1. Hf2Ag in Cmmm: DFT-PBEsol volume per atom 19.5 A^3/atom
2. cubic perovskite MoPbO3 in Pm-3m: rev-vdW-DF2 N(E) within ~0.4 eV of EF 0.438 states/eV per atom